{"formula": "orthorhombic Sc5BiTe4", "sg": "No. 71", "xc": "PET-MAD-S 1.6 (machine-learned potential)", "formation energy [eV/atom]": -1.22}